Relaxed structures from a DFT study of interstitial Fe in Al7BN8 (Cm)

They can include metastable forms and reference structures, such as a clean host or a free molecule. Learned potentials proposed many of the starting structures, and made any amorphous part.

A periodic cell (Al105B15FeN120, charge +1, atomic moments summing to 2.8 μB), relaxed in r2SCAN:
241
Lattice="9.7746 -9.1373 5.2844 -9.7746 -9.1373 -5.2844 4.8652 -9.1373 -10.5552" pbc="T T T"
Al 0.062 -22.849 -13.134
Al 0.073 -19.783 -13.132
N -1.843 -19.665 -13.069
N -1.844 -16.885 -13.069
Al -4.826 -16.756 -13.128
Al 0.072 -16.766 -13.132
Al 0.062 -13.702 -13.133
N 0.81 -21.321 -12.288
B -2.429 -18.275 -12.272
N 0.669 -18.275 -12.257
N -4.226 -15.255 -12.258
N 0.811 -15.229 -12.288
Al -2.388 -15.248 -12.249
N 2.986 -21.377 -10.77
N 2.986 -15.172 -10.77
N -1.894 -18.275 -10.664
N -1.91 -12.197 -10.663
N 3.118 -24.38 -10.531
Al 0.115 -21.325 -10.529
Al 0 -18.275 -10.546
N 3.167 -18.275 -10.548
Al -4.895 -15.244 -10.546
N -1.755 -15.239 -10.519
Al 0.114 -15.226 -10.529
Al -0.014 -12.189 -10.541
N 3.118 -12.169 -10.53
Al 4.859 -9.138 -10.53
Al 2.497 -19.866 -9.791
Al 2.497 -16.683 -9.791
N 5.574 -19.837 -9.709
N 5.574 -16.713 -9.709
N 5.488 -25.916 -9.62
Al 2.495 -22.891 -9.643
N 5.479 -22.817 -9.619
N 0.63 -19.77 -9.61
N 0.631 -16.781 -9.61
N -4.267 -16.734 -9.627
Al -2.393 -16.731 -9.634
N -4.283 -13.739 -9.629
Al -2.401 -13.749 -9.632
N 0.615 -13.689 -9.626
Al 2.495 -13.659 -9.643
N 5.479 -13.733 -9.619
N 0.588 -10.682 -9.635
Al 2.472 -10.683 -9.635
N 5.489 -10.635 -9.62
N 3.235 -20.13 -8.069
N 3.235 -16.419 -8.069
Al 5.134 -19.947 -7.935
Fe 3.226 -18.275 -7.913
Al 5.134 -16.603 -7.936
Al -4.817 -13.698 -7.851
Al 0.068 -13.709 -7.85
Al 0.054 -10.645 -7.856
N 3.03 -23.071 -7.783
Al 4.946 -22.901 -7.844
N 7.924 -22.733 -7.78
N 7.871 -19.922 -7.798
Al 0.066 -19.835 -7.834
Al 9.801 -19.812 -7.835
Al 0.065 -16.716 -7.835
Al 9.801 -16.739 -7.834
N -1.834 -16.638 -7.788
N 7.871 -16.628 -7.798
N -1.847 -13.838 -7.791
N 7.924 -13.817 -7.78
Al 4.946 -13.649 -7.843
N 3.03 -13.478 -7.783
N 3.031 -10.762 -7.795
Al -4.821 -10.675 -7.849
Al 4.948 -10.657 -7.843
N -1.867 -10.534 -7.81
N 3.031 -7.513 -7.795
N -6.741 -10.807 -7.74
N 5.407 -18.275 -7.053
Al 2.513 -21.445 -6.99
N 5.745 -21.396 -6.976
B 7.344 -21.382 -6.961
N 0.673 -21.326 -6.975
N 10.402 -21.323 -6.979
Al 7.33 -18.275 -6.992
N 10.554 -18.275 -7.002
N -4.057 -15.233 -7.012
B -2.435 -15.227 -6.986
N 0.673 -15.225 -6.976
N 5.745 -15.154 -6.976
B 7.344 -15.168 -6.962
N 10.402 -15.227 -6.98
Al 2.513 -15.104 -6.99
B -7.317 -12.187 -6.963
N -4.229 -12.186 -6.992
Al -2.388 -12.183 -6.983
N 0.812 -12.173 -7.015
B 2.46 -12.152 -7.014
N 5.549 -12.157 -6.974
Al 7.388 -12.165 -6.965
N -4.079 -9.137 -7.018
B -2.444 -9.137 -7.003
N 0.646 -9.138 -6.994
Al 2.487 -9.138 -6.971
N 5.716 -9.138 -6.998
N 0.71 -18.275 -6.81
B 2.115 -18.275 -6.385
N 12.731 -18.275 -5.386
N -1.918 -15.234 -5.396
N 7.864 -15.216 -5.379
N -6.792 -12.189 -5.381
N 2.984 -12.171 -5.388
N -1.909 -9.137 -5.412
N 2.984 -6.103 -5.388
Al 4.824 -18.275 -5.267
N 7.969 -18.275 -5.27
Al -0.022 -15.217 -5.264
Al 9.761 -15.223 -5.257
Al -4.891 -12.18 -5.273
N -1.746 -12.185 -5.262
Al 0.132 -12.177 -5.259
Al 4.881 -12.169 -5.262
Al -4.756 -9.137 -5.252
Al -0.009 -9.138 -5.279
N 3.141 -9.137 -5.251
Al 0.131 -6.099 -5.258
N 3.115 -21.311 -5.246
Al 4.998 -21.333 -5.24
Al 9.861 -18.275 -5.248
N 3.115 -15.238 -5.246
Al 4.999 -15.216 -5.24
N 8.02 -12.175 -5.235
N -6.633 -9.137 -5.239
Al 5.015 -9.137 -5.248
Al -0.021 -18.275 -5.077
N 2.857 -18.274 -5.128
N 5.462 -19.766 -4.365
Al 7.357 -19.77 -4.365
N 5.463 -16.783 -4.365
Al 7.357 -16.78 -4.365
N 10.363 -16.731 -4.35
Al 12.247 -16.729 -4.351
N -4.268 -13.674 -4.356
Al -2.392 -13.669 -4.375
N 0.616 -13.728 -4.359
Al 2.497 -13.716 -4.358
N -4.266 -10.684 -4.358
Al -2.385 -10.692 -4.378
Al -7.269 -10.629 -4.352
N 0.619 -10.632 -4.365
Al 2.498 -10.624 -4.364
Al 2.497 -7.651 -4.364
Al -7.27 -7.647 -4.352
N -4.266 -7.59 -4.357
Al -2.385 -7.583 -4.378
N 0.619 -7.644 -4.365
Al 2.497 -4.558 -4.358
N 0.616 -4.547 -4.359
N 0.558 -19.847 -4.299
Al -2.435 -16.764 -4.333
N 0.558 -16.703 -4.299
N 5.492 -13.673 -4.344
Al 7.374 -13.664 -4.347
N 10.39 -13.724 -4.341
N 5.508 -10.678 -4.342
Al 7.382 -10.683 -4.349
Al 2.43 -19.914 -4.232
Al 2.43 -16.635 -4.232
Al 9.829 -16.768 -2.571
Al 4.954 -16.736 -2.565
Al 0.073 -13.701 -2.583
Al 4.958 -13.712 -2.566
Al 9.843 -13.704 -2.565
Al 0.087 -10.674 -2.592
Al 4.964 -10.647 -2.571
Al 0.086 -7.602 -2.592
Al 4.964 -7.627 -2.571
Al 0.073 -4.574 -2.583
N -1.872 -16.88 -2.501
N 7.908 -16.878 -2.525
Al 0.035 -16.751 -2.519
N 3.033 -16.605 -2.456
N 3.045 -13.834 -2.515
N -1.847 -13.602 -2.544
N 7.927 -13.574 -2.506
N -1.83 -10.789 -2.541
N 7.941 -10.775 -2.503
N 3.053 -10.537 -2.523
N 3.053 -7.738 -2.522
N -1.83 -7.486 -2.541
N -1.847 -4.673 -2.544
N 3.044 -4.44 -2.515
N 0.849 -9.138 -1.763
N 0.649 -18.275 -1.696
Al 2.491 -18.274 -1.668
B 12.234 -15.26 -1.729
Al -2.397 -15.229 -1.697
N 0.819 -15.222 -1.712
B 2.457 -15.225 -1.678
N 5.545 -15.225 -1.707
Al 7.386 -15.229 -1.698
N 10.586 -15.24 -1.73
B -2.411 -12.219 -1.744
N 0.673 -12.19 -1.738
Al 2.51 -12.186 -1.709
N 5.718 -12.179 -1.727
B 7.34 -12.185 -1.701
Al -2.353 -9.137 -1.736
B 2.479 -9.137 -1.741
N 5.56 -9.137 -1.713
Al 7.389 -9.138 -1.683
B -2.411 -6.056 -1.744
N 0.673 -6.085 -1.739
Al 2.509 -6.088 -1.709
N 0.819 -3.053 -1.712
Al -2.397 -3.046 -1.696
N 2.982 -15.223 -0.096
N 7.857 -12.178 -0.111
N 3.027 -9.138 -0.146
Al 0.129 -15.232 0.04
Al 4.883 -15.232 0.012
N 8.029 -15.227 0.023
Al 0.024 -12.198 -0.026
N 3.156 -12.207 0.012
Al 5.022 -12.199 0.026
Al 9.753 -12.196 0.021
Al 0.2 -9.138 -0.006
Al 4.909 -9.137 0.001
Al 0.024 -6.077 -0.027
N 3.157 -6.069 0.012
Al 5.022 -6.076 0.026
Al 0.13 -3.043 0.04
N 7.932 -9.137 0.078
Al 2.503 -13.673 0.929
N 5.506 -13.738 0.929
Al 7.382 -13.743 0.911
Al 2.567 -10.691 0.869
N 5.468 -10.646 0.939
Al 2.568 -7.584 0.869
N 5.468 -7.628 0.939
Al 2.503 -4.602 0.929
Al 7.34 -10.648 0.951
Al 9.809 -10.662 2.765
N 7.902 -10.533 2.783
B 7.325 -9.138 3.584

A periodic cell (Al105B15FeN120, charge +3, atomic moments summing to 1 μB), relaxed in r2SCAN with forces of up to 0.16 eV/Å left:
241
Lattice="9.7746 -9.1373 5.2844 -9.7746 -9.1373 -5.2844 4.8652 -9.1373 -10.5552" pbc="T T T"
N -1.918 -20.071 -13.292
Al -0.004 -19.852 -13.162
Al -4.853 -16.678 -13.151
Al 0.077 -22.91 -13.136
Al 0.076 -16.752 -13.12
Al 0.076 -13.686 -13.136
N -1.857 -16.8 -12.996
N 0.777 -21.352 -12.301
N 0.582 -18.317 -12.3
N -4.242 -15.197 -12.272
N 0.806 -15.226 -12.282
Al -2.408 -15.107 -12.23
B -2.498 -17.744 -11.983
N 2.944 -21.331 -10.68
N -1.907 -18.162 -10.652
N 2.975 -15.262 -10.739
N -1.923 -12.175 -10.676
Al 4.851 -21.324 -10.553
Al 0.003 -18.251 -10.555
N 3.102 -18.285 -10.551
Al -4.91 -15.208 -10.557
Al -0.043 -12.188 -10.556
N 3.127 -24.378 -10.529
Al 0.116 -21.329 -10.537
N -1.766 -15.189 -10.511
Al 0.105 -15.216 -10.527
Al 4.851 -9.142 -10.533
N 3.198 -12.173 -10.428
N 0.571 -19.765 -9.654
Al 2.466 -19.774 -9.652
Al 2.49 -16.8 -9.651
Al 2.471 -13.782 -9.711
Al 2.37 -10.637 -9.681
N 5.495 -25.935 -9.618
Al 2.472 -22.886 -9.647
N 5.476 -22.822 -9.632
N 5.475 -19.824 -9.638
N 0.611 -16.758 -9.637
N -4.287 -16.699 -9.617
N 5.478 -16.716 -9.629
Al -2.41 -16.633 -9.558
N -4.279 -13.723 -9.645
Al -2.409 -13.7 -9.625
N 0.623 -13.666 -9.62
N 5.533 -13.675 -9.641
N 0.542 -10.681 -9.636
N 5.483 -10.683 -9.582
Fe 4.134 -12.063 -8.576
N 3.28 -13.821 -8.018
Al 4.928 -22.837 -7.858
Al 0.052 -19.799 -7.867
Al 4.931 -19.809 -7.863
Al 9.837 -19.824 -7.851
Al 4.933 -16.843 -7.856
Al 9.845 -16.777 -7.858
Al 0.088 -16.723 -7.851
Al -4.815 -13.705 -7.877
Al -4.815 -10.671 -7.874
Al 0.006 -10.611 -7.859
N 3.011 -22.979 -7.796
N 7.93 -22.68 -7.802
N 7.921 -19.944 -7.798
N 3.015 -19.682 -7.814
N 3.028 -16.913 -7.804
N 7.937 -16.699 -7.797
N -1.835 -16.6 -7.762
Al 5.157 -13.966 -7.838
N 7.903 -13.999 -7.807
N -1.831 -13.806 -7.793
Al 0.074 -13.704 -7.841
N 2.874 -10.879 -7.773
N -6.73 -10.79 -7.827
N -1.878 -10.525 -7.793
Al 6 -10.532 -7.79
N 3.041 -7.515 -7.822
B -7.273 -12.217 -7.1
N 5.498 -12.217 -7.068
N 0.637 -21.315 -7.014
Al 2.474 -21.317 -6.993
N 5.699 -21.323 -7.02
B 7.33 -21.308 -7.012
N 10.452 -21.324 -6.958
N 0.811 -18.268 -7.027
B 2.442 -18.286 -7.01
N 5.533 -18.321 -6.988
Al 7.37 -18.318 -6.977
N 10.593 -18.297 -7.004
N 5.773 -15.39 -6.951
B 7.379 -15.367 -6.976
N 10.424 -15.269 -6.98
N -4.059 -15.228 -7.017
B -2.427 -15.233 -6.974
N 0.697 -15.201 -6.995
Al 2.541 -15.25 -7.009
Al 7.447 -12.425 -6.982
N -4.23 -12.19 -7.023
Al -2.399 -12.178 -6.982
N -4.082 -9.136 -7.016
B -2.454 -9.132 -6.997
N 0.658 -9.137 -6.989
Al 2.496 -9.094 -6.976
N 0.768 -12.133 -6.946
N 5.811 -8.954 -6.907
B 2.232 -11.854 -6.752
N -6.776 -12.252 -5.531
N 2.971 -18.27 -5.41
N 12.74 -18.285 -5.372
N 7.872 -15.255 -5.376
N -1.906 -15.228 -5.395
N 2.914 -12.124 -5.404
N -1.933 -9.14 -5.395
N 2.966 -6.088 -5.418
N 3.126 -21.32 -5.275
Al 5.003 -21.317 -5.265
Al 0.123 -18.27 -5.273
Al 4.869 -18.285 -5.275
N 7.993 -18.278 -5.25
Al 9.853 -18.262 -5.265
Al -0.004 -15.229 -5.279
N 3.133 -15.212 -5.27
Al 9.764 -15.245 -5.263
Al -4.858 -12.214 -5.316
Al 4.831 -12.168 -5.308
N 7.99 -12.187 -5.268
N -6.645 -9.138 -5.261
Al -4.754 -9.133 -5.266
Al -0.034 -9.13 -5.271
N 3.12 -9.131 -5.257
Al 0.104 -6.094 -5.27
Al 5.004 -15.258 -5.226
N -1.803 -12.184 -5.242
Al 0.049 -12.179 -5.188
Al 4.975 -9.105 -5.2
Al -7.145 -10.735 -4.551
N 0.611 -19.818 -4.385
Al 2.493 -19.827 -4.391
N 5.487 -19.776 -4.36
Al 7.357 -19.764 -4.363
Al -2.386 -16.794 -4.368
N 0.609 -16.727 -4.359
Al 2.489 -16.718 -4.378
Al 12.248 -16.719 -4.363
N -4.3 -13.703 -4.363
Al -2.408 -13.69 -4.358
Al 2.458 -13.743 -4.365
N 5.469 -13.662 -4.392
Al 7.364 -13.689 -4.353
N 10.364 -13.737 -4.356
N -4.316 -10.7 -4.38
Al -2.429 -10.69 -4.359
N 5.482 -10.684 -4.394
Al 7.365 -10.678 -4.376
Al -7.272 -7.641 -4.358
N -4.307 -7.586 -4.353
Al -2.414 -7.581 -4.372
N 0.595 -7.635 -4.361
Al 2.471 -7.627 -4.37
N 0.602 -4.546 -4.393
Al 2.481 -4.535 -4.397
N 5.484 -16.793 -4.337
Al 7.365 -16.798 -4.345
N 10.375 -16.743 -4.346
N 0.589 -13.729 -4.348
N 0.577 -10.623 -4.338
Al 2.448 -10.577 -4.309
Al 0.075 -16.777 -2.576
Al 9.832 -16.758 -2.572
Al 4.943 -16.742 -2.569
Al 0.056 -13.705 -2.565
Al 4.94 -13.715 -2.59
Al 9.825 -13.692 -2.58
Al 0.04 -10.672 -2.558
Al 4.959 -10.651 -2.583
Al 0.057 -7.611 -2.582
Al 4.94 -7.621 -2.56
Al 0.069 -4.602 -2.63
N 3.044 -4.464 -2.568
N -1.843 -16.904 -2.517
N 7.916 -16.882 -2.504
N 3.025 -16.621 -2.523
N 3.024 -13.83 -2.533
N -1.863 -13.599 -2.519
N 7.905 -13.579 -2.521
N -1.877 -10.803 -2.523
N 7.912 -10.766 -2.548
N 3.038 -10.537 -2.515
N 3.029 -7.746 -2.533
N -1.871 -7.505 -2.532
N -1.838 -4.682 -2.514
N 0.849 -3.053 -1.845
N 0.659 -18.297 -1.691
Al 2.501 -18.271 -1.723
Al -2.377 -15.253 -1.699
N 0.817 -15.241 -1.734
B 2.442 -15.238 -1.728
N 5.53 -15.224 -1.719
Al 7.371 -15.229 -1.698
N 10.584 -15.225 -1.736
B 12.199 -15.181 -1.7
B -2.448 -12.2 -1.72
N 0.644 -12.187 -1.715
Al 2.486 -12.187 -1.701
N 5.698 -12.186 -1.748
B 7.323 -12.197 -1.72
Al -2.42 -9.162 -1.717
N 0.813 -9.137 -1.734
B 2.444 -9.141 -1.711
N 5.543 -9.138 -1.721
Al 7.385 -9.136 -1.696
B -2.425 -6.121 -1.728
N 0.656 -6.087 -1.724
Al 2.498 -6.102 -1.728
Al -2.352 -3.043 -1.692
N 2.975 -15.234 -0.107
N 7.856 -12.184 -0.135
N 2.978 -9.149 -0.128
Al 0.28 -3.05 -0.135
Al 0.139 -15.235 0.025
Al 4.874 -15.217 0.001
N 8.004 -15.229 0.029
N 3.135 -12.187 0.016
Al 5.01 -12.185 0.017
Al 9.756 -12.178 -0.016
Al 4.882 -9.152 0
Al 0.12 -9.141 0.018
N 8.022 -9.145 0.028
Al 0 -6.099 -0.014
N 3.137 -6.129 -0.001
Al 5.019 -6.12 0.014
Al 2.494 -13.667 0.91
N 5.501 -13.727 0.925
Al 7.378 -13.729 0.91
Al 2.494 -10.701 0.911
N 5.503 -10.645 0.926
Al 7.38 -10.637 0.908
N 5.508 -7.656 0.919
Al 2.504 -7.611 0.913
Al 2.578 -4.628 0.875
Al 9.852 -10.634 2.661
N 7.939 -10.544 2.774
B 7.346 -9.146 3.546

A periodic cell (Al105B15FeN120, charge -3, atomic moments summing to 2.9 μB), relaxed in r2SCAN:
241
Lattice="9.7746 -9.1373 5.2844 -9.7746 -9.1373 -5.2844 4.8652 -9.1373 -10.5552" pbc="T T T"
Al -0.042 -19.854 -13.147
N -1.856 -16.773 -13.062
Al 0.052 -16.775 -13.129
Al -4.834 -16.706 -13.131
Al 0.064 -13.703 -13.137
N -1.915 -19.367 -12.944
N 0.895 -21.304 -12.266
N 0.634 -18.302 -12.285
B -2.446 -18.155 -12.254
N -4.239 -15.199 -12.267
N 0.812 -15.234 -12.297
Al -2.399 -15.183 -12.243
N 3.016 -21.315 -10.665
N 2.963 -15.231 -10.683
N -1.899 -12.184 -10.67
Al 0.115 -21.324 -10.553
Al -0.029 -18.272 -10.566
N 3.128 -18.283 -10.554
N -1.924 -18.202 -10.598
Al -4.897 -15.21 -10.553
Al -0.001 -12.183 -10.557
N 3.114 -12.159 -10.558
N 3.169 -24.369 -10.516
N -1.753 -15.2 -10.521
Al 0.125 -15.22 -10.537
Al 2.506 -22.87 -9.656
Al 2.487 -19.768 -9.657
N 0.602 -16.772 -9.653
Al 2.474 -16.797 -9.666
N 5.483 -16.731 -9.656
N 5.432 -13.702 -9.707
Al 2.491 -10.679 -9.651
N 5.503 -25.918 -9.619
N 5.511 -22.817 -9.629
N 0.609 -19.768 -9.645
N 5.509 -19.814 -9.637
N -4.28 -16.696 -9.624
Al -2.393 -16.675 -9.609
N -4.263 -13.718 -9.638
Al -2.384 -13.718 -9.628
N 0.621 -13.676 -9.644
Al 2.51 -13.651 -9.645
N 0.608 -10.684 -9.637
N 5.511 -10.653 -9.627
N 8.19 -12.413 -8.573
N 8.079 -17.022 -7.99
Al 4.949 -22.841 -7.856
Al 0.066 -19.804 -7.87
Al 4.949 -19.791 -7.863
Al 4.895 -16.795 -7.881
Al 0.111 -16.721 -7.861
Al -4.817 -13.691 -7.858
Al 0.11 -13.72 -7.855
Al 5.026 -13.666 -7.873
B 8 -13.699 -7.862
N -6.728 -10.758 -7.89
Al -4.813 -10.687 -7.855
Al 0.07 -10.65 -7.857
Al 4.94 -10.615 -7.862
N 3.036 -22.969 -7.811
N 7.926 -22.715 -7.792
N 7.917 -20.008 -7.779
Al 9.833 -19.814 -7.847
N 3.034 -19.69 -7.822
N 2.982 -16.947 -7.832
N -1.82 -16.602 -7.784
N -1.819 -13.826 -7.793
N 3.031 -13.498 -7.814
N 3.026 -10.745 -7.815
N -1.846 -10.549 -7.79
N 3.029 -7.472 -7.801
Fe 7.44 -15.275 -7.072
B -7.313 -12.166 -7.102
N 0.653 -21.317 -7.004
Al 2.493 -21.322 -7.006
N 5.702 -21.322 -7.016
B 7.355 -21.325 -7.017
N 10.429 -21.33 -6.996
Al 7.386 -18.363 -6.985
N 0.807 -18.279 -7.026
B 2.439 -18.257 -7.035
N 5.54 -18.29 -6.997
N 10.642 -18.316 -6.996
N 5.207 -15.252 -7.01
N -4.038 -15.222 -7.018
B -2.396 -15.224 -6.994
N 0.744 -15.222 -7.006
Al 2.649 -15.213 -6.982
N -4.231 -12.192 -6.97
Al -2.391 -12.19 -6.965
N 0.82 -12.173 -7.016
B 2.456 -12.192 -7.032
N 5.507 -12.106 -6.981
N -4.072 -9.149 -6.999
B -2.428 -9.137 -6.97
N 0.656 -9.139 -6.984
Al 2.496 -9.124 -6.983
N 5.658 -9.062 -6.986
N 10.506 -15.324 -6.938
Al 7.328 -11.905 -6.944
N -6.829 -12.188 -5.683
N 2.979 -18.267 -5.424
N 12.787 -18.279 -5.394
N -1.829 -15.231 -5.419
N 2.973 -12.177 -5.391
N -1.905 -9.154 -5.37
N 2.974 -6.095 -5.427
N 3.137 -21.32 -5.287
Al 5.017 -21.317 -5.259
Al 0.134 -18.275 -5.273
Al 4.88 -18.27 -5.28
Al 9.899 -18.271 -5.254
Al 0.067 -15.228 -5.296
N -1.723 -12.174 -5.252
Al 0.145 -12.175 -5.259
Al 4.867 -12.171 -5.273
Al -9.724 -9.154 -5.271
Al -0.01 -9.145 -5.272
N 3.129 -9.131 -5.255
Al 0.113 -6.096 -5.275
N 8.016 -18.283 -5.242
N 3.071 -15.229 -5.178
Al 4.953 -15.228 -5.226
Al 9.771 -15.237 -5.233
Al -4.956 -12.226 -5.216
N 8.011 -12.123 -5.229
N -6.642 -9.205 -5.218
Al -4.771 -9.165 -5.242
Al 5.007 -9.108 -5.241
N 7.948 -15.254 -4.994
N 0.619 -19.821 -4.389
Al 2.5 -19.816 -4.412
N 5.505 -19.774 -4.357
Al -2.332 -16.768 -4.381
N 0.618 -16.741 -4.354
Al 12.283 -16.729 -4.366
N -4.167 -13.712 -4.374
Al -2.324 -13.69 -4.384
N 10.414 -13.712 -4.353
N -4.275 -10.696 -4.354
Al -2.408 -10.711 -4.35
N 0.63 -10.631 -4.357
Al 2.505 -10.628 -4.37
N -4.278 -7.597 -4.359
Al -2.398 -7.594 -4.367
N 0.608 -7.636 -4.368
Al 2.491 -7.643 -4.378
N 0.602 -4.548 -4.39
Al 2.485 -4.542 -4.416
Al 7.386 -19.774 -4.35
N 5.474 -16.788 -4.332
Al 7.364 -16.815 -4.283
N 10.421 -16.756 -4.334
Al 2.493 -16.737 -4.343
N 0.615 -13.719 -4.347
Al 2.489 -13.723 -4.342
N 5.482 -13.665 -4.349
Al 7.372 -13.648 -4.344
Al -7.215 -10.799 -4.272
N 5.494 -10.663 -4.349
Al 7.377 -10.643 -4.328
Al -7.255 -7.686 -4.344
Al 0.104 -16.779 -2.575
Al 4.95 -16.755 -2.558
Al 9.836 -16.776 -2.578
Al -4.624 -13.749 -2.551
Al 0.088 -13.701 -2.571
Al 4.962 -13.712 -2.574
Al 9.832 -13.686 -2.591
Al 0.089 -10.676 -2.584
Al 4.964 -10.64 -2.574
Al 0.073 -7.609 -2.587
Al 4.961 -7.609 -2.567
Al 0.071 -4.585 -2.606
N 3.042 -4.481 -2.621
N -1.796 -16.898 -2.53
N 3.038 -16.644 -2.487
N 3.048 -13.832 -2.499
N -1.815 -13.606 -2.515
N 7.912 -13.526 -2.474
N -1.811 -10.788 -2.522
N 7.928 -10.766 -2.497
N 3.051 -10.548 -2.532
N 3.045 -7.748 -2.549
N -1.845 -7.498 -2.526
N -1.846 -4.704 -2.532
N 7.916 -16.934 -2.449
N 0.83 -9.141 -1.752
Al 2.511 -6.095 -1.753
N 0.789 -3.041 -1.811
N 0.68 -18.292 -1.715
Al 2.52 -18.317 -1.673
Al -2.319 -15.269 -1.689
N 0.841 -15.237 -1.731
B 2.468 -15.247 -1.702
N 5.548 -15.23 -1.714
Al 7.39 -15.227 -1.714
N 10.578 -15.227 -1.746
B 12.225 -15.233 -1.733
B -2.404 -12.157 -1.695
N 0.681 -12.185 -1.714
Al 2.519 -12.183 -1.698
N 5.706 -12.174 -1.725
B 7.349 -12.186 -1.704
Al -2.396 -9.157 -1.718
B 2.472 -9.145 -1.723
N 5.558 -9.127 -1.717
Al 7.4 -9.115 -1.696
B -2.43 -6.097 -1.719
N 0.663 -6.095 -1.738
Al -2.372 -3.046 -1.721
N 2.99 -9.142 -0.185
N 2.989 -15.246 -0.108
N 7.862 -12.174 -0.094
Al 0.17 -15.235 0.033
Al 4.887 -15.239 0.004
N 8.012 -15.235 0.024
Al 0.034 -12.179 0.006
N 3.147 -12.182 0.03
Al 5.021 -12.178 0.027
Al 9.761 -12.18 -0.006
Al 0.142 -9.137 0.007
Al 4.889 -9.112 0.002
N 8.039 -9.14 0.024
Al -0.002 -6.092 -0.013
N 3.163 -6.087 -0.042
Al 5.041 -6.083 0.031
Al 0.131 -3.016 -0.028
Al 2.44 -4.535 0.744
Al 2.522 -13.68 0.921
N 5.501 -13.734 0.92
Al 7.383 -13.741 0.914
Al 2.524 -10.672 0.915
N 5.495 -10.624 0.924
Al 7.381 -10.614 0.918
Al 2.513 -7.576 0.892
N 5.58 -7.633 0.892
Al 9.854 -10.644 2.671
N 7.947 -10.541 2.747
Al 5.042 -7.663 2.674
B 7.377 -9.164 3.571

A periodic cell (Al42B6FeN48, atomic moments summing to 2 μB), relaxed in r2SCAN with forces of up to 0.17 eV/Å left:
97
Lattice="9.7657 0 0.0055 4.8829 -9.1373 0.0027 -0.0177 0 -10.5579" pbc="T T T"
N 7.89 -9.135 -10.523
Al 9.725 -9.134 -10.397
N 12.621 -9.135 -10.375
N 5.444 -7.634 -9.669
Al 2.481 -4.578 -9.677
Al 7.364 -4.555 -9.675
N 10.367 -4.587 -9.657
N 5.485 -4.544 -9.66
N 10.327 -1.496 -9.666
Al 7.319 -7.628 -9.647
N 10.317 -7.57 -9.599
Al 12.193 -7.506 -9.552
N 5.434 -1.56 -9.603
Al 7.31 -1.626 -9.555
Al 2.436 -1.505 -9.649
Al 4.942 -7.591 -7.878
Al 4.942 -4.571 -7.884
Al 9.826 -4.559 -7.881
Al 9.824 -1.54 -7.875
N 7.895 -7.741 -7.813
Al 9.804 -7.609 -7.827
N 12.794 -7.449 -7.777
N 3.028 -4.675 -7.849
N 7.912 -4.458 -7.847
N 7.911 -1.685 -7.781
Al 4.923 -1.522 -7.83
N 3.015 -1.392 -7.815
N 5.705 -9.133 -7.066
B 7.335 -9.136 -7.031
N 10.433 -9.134 -7.002
Al 12.275 -9.135 -7.017
N 5.543 -6.077 -7.028
Al 7.379 -6.084 -7
N 10.582 -6.076 -7.024
B 12.231 -6.053 -7.014
N 5.699 -3.054 -7.026
B 7.349 -3.081 -7.017
N 10.426 -3.053 -7.025
Al 2.496 -3.049 -7.002
N 12.751 -6.033 -5.491
N 7.869 -3.101 -5.494
N 7.915 -9.136 -5.445
Al 5.063 -9.134 -5.304
Al 9.795 -9.135 -5.28
N 12.941 -9.135 -5.298
Al 4.891 -6.086 -5.308
N 8.05 -6.082 -5.285
Al 9.912 -6.071 -5.265
N 3.167 -3.051 -5.288
Al 5.03 -3.06 -5.267
Al 9.774 -3.046 -5.305
N 5.598 -7.584 -4.456
Al 12.278 -7.564 -4.49
Al 7.395 -1.569 -4.494
N 10.48 -1.547 -4.454
Al 7.445 -7.592 -4.422
N 5.514 -4.601 -4.361
Al 7.4 -4.611 -4.373
Al 2.518 -4.523 -4.375
N 10.397 -4.531 -4.358
Al 2.562 -1.541 -4.425
N 5.51 -1.498 -4.351
N 10.392 -7.633 -4.349
N 8.163 -1.903 -2.85
N 13.047 -7.228 -2.848
Al 5.108 -7.482 -2.688
Al 9.99 -1.65 -2.686
Al 9.831 -7.599 -2.561
Al 9.849 -4.592 -2.585
Al 4.966 -4.54 -2.587
Al 4.948 -1.532 -2.563
Fe 12.918 -9.134 -2.547
N 7.911 -7.522 -2.544
N 7.945 -4.787 -2.517
N 3.062 -4.347 -2.519
N 3.028 -1.612 -2.547
N 5.435 -9.135 -1.795
Al 7.341 -9.136 -1.72
B 7.369 -6.074 -1.721
N 10.452 -6.101 -1.717
N 5.767 -6.043 -1.726
Al 12.295 -5.997 -1.746
B 2.484 -3.059 -1.724
Al 7.411 -3.136 -1.749
N 10.648 -3.087 -1.724
N 5.568 -3.03 -1.719
N 10.426 -9.133 -1.561
B 11.878 -9.134 -1.117
N 7.878 -6.104 -0.128
N 2.994 -3.03 -0.13
Al 14.579 -9.134 -0.009
Al 4.998 -6.085 -0.003
Al 9.766 -6.09 -0.004
N 12.883 -6.091 0.005
Al 4.882 -3.041 -0.006
N 8.001 -3.04 0.002
Al 9.88 -3.046 0
